crystal  symmetry  system  theory  remark  result
amorphous ternary oxide containing indium and gallium in a mole ratio of 1 to 5  -  O atom (bonded to 2 Ga; to 3 Ga without the defect; 2.11 Å from the defect) at an O vacancy holding one H (charge +1; as H on metal; the missing O was bonded to 3 Ga; nearest metals Ga at 2.0 Å, Ga at 2.2 Å, Ga at 2.7 Å, Ga at 3.0 Å and Ga at 3.3 Å)  LAK on r2SCAN geometries  such values missed their lab check; a learned potential made the glass; includes a lasting rearrangement of the glass; the sign means little, as η is near 1  C_Q (e²qQ/h) of ¹⁷O 4.15 MHz
Td-NbIrTe4  Pmn21  r2SCAN structure, axes a < b < c  r2SCAN meta-GGA  without dispersion, so weakly bound layers or chains may lie too far apart; its Fermi surface is small, so slight doping could change this greatly  (ρ₀λ)_a, constant mean free path 79.5 ×10⁻¹⁶ Ω m²; ρ₀λ product along b (constant mean free path approximation) 645 ×10⁻¹⁶ Ω m²; (ρ₀λ)_c, constant mean free path 269 ×10⁻¹⁶ Ω m²; resistivity times electron mean free path (same λ for all states, from the directional mean of the conductivity) 168 ×10⁻¹⁶ Ω m²
gas-phase reaction Ir(hfac)(CO)2 → Ir(hfac)(CO) + CO  -  hfac: hexafluoroacetylacetonate  PBE0-D3(BJ)  not checked against measurements  molar enthalpy of reaction at 298 K 302.7 kJ/mol; ΔS_reaction (T = 298 K, P = 1 bar) 164 J/(mol K)
reduced-density amorphous InGaZnO4 (ρ = 5.24 g cm⁻³)  -  O atom (bonded to 3 In at 2.07 to 2.16 Å), defect-free quenched configuration #5  r2SCAN with semicore states  such values missed their lab check; a learned potential made the glass  C_Q (e²qQ/h) of ¹⁷O 4.38 MHz
gas-phase electron-impact dissociative ionization e + SiHFClI → SiHClI⁺ + F + 2e  -  -  B2GP-PLYP-D3(BJ)//ωB97X-D3(BJ)  not checked against measurements  thermochemical threshold at 0 K 13.92 eV
I⁻ production by DEA to gas-phase ZnHI with ZnH as the neutral fragment  -  -  CCSD(T)//ωB97X-D3(BJ)  not checked against measurements  thermochemical threshold at 0 K 0.51 eV
4H-SiC (P63mc) with Sn on 2.08% of the Si sites (1.0×10²¹ cm⁻³)  -  periodic array of neutral dopants, site beside 4 C (hexagonal), at the undoped r2SCAN lattice, site symmetry 3m, no spin-orbit coupling  HSE06 on r2SCAN geometries  not checked against measurements; another form is close in energy, and other methods may prefer it  cell volume times rms matrix element of the dopant potential between conduction states separated by 1.18 Å⁻¹ and lying 0.00 eV from the band edge 17 eV Å³
gas-phase ion-pair formation e⁻ + NbEtCl4 → NbEtCl3⁺ + Cl⁻ + e⁻  -  -  r2SCAN-D4//ωB97X-D3(BJ)  not checked against measurements  thermochemical threshold at 0 K 6.87 eV
Sr2SnO4 (Ruddlesden-Popper)  -  cell and ions fully relaxed at 0 GPa, P42/ncm, Ruddlesden-Popper prototype axes ordered a ≤ b  DFT (PBEsol)  the same calculation in PBEsol on the r2SCAN+rVV10 structure missed its lab check  ε∞ along a 4.00; ε^∞_bb 4.00; electronic (ion-clamped) permittivity along c 3.98
clean TiN(100)  -  surface Ti atom (bonded to 5 N, and to N of the adsorbate; 0.1 Å below the adsorbate-free surface's top heavy atom; one of 2 alike) beside intact adsorbed N2H4, θ = 0.86 nm⁻²  r2SCAN ΔSCF on r2SCAN+rVV10 geometries  its lab check passed, but had no case like this; its calibration, in a metal, may not carry over; the hole is probably overscreened in this small cell  binding energy Eb of the titanium 2p3/2 level with respect to the Fermi energy after calibration to one experimental line 454.86 eV
fluorinated (-111)-oriented slab of monoclinic ZrO2 with 18.0 × 10¹⁴ fluorine atoms per cm²  -  reaction Zr(hfac)3* + F* + Hhfac(g) → Zr(hfac)4* + HF(g) at a top Zr atom (originally bonded to already come out onto the surface, 6.4 Å from its site, and has 6 F), restructured surface, 1.33 nm² supercell  HSE06-D3(BJ)//r2SCAN+rVV10  not checked against measurements; crowded by its periodic images; the surface has many rebuilt forms, and lower ones may exist; the surface is metastable, as it has a lower form  reaction energy for uptake of the ligand 1.06 eV
gaseous FeCpCl⁻  -  quartet, anion of: chloro(cyclopentadienyl)iron  ωB97X-D3(BJ)  -  zero-point vibrational energy 2.258 eV